First-principles data

Compound	Symmetry	System	Theory	Remark	Substitution energy [eV]
4H-NbSe2	P-6m2	Br substituting for Se (site 1 of 4), 1 in 24	PET-OMat-S (machine-learned potential)	doubtful: it includes the strain energy of another functional's geometry	-0.48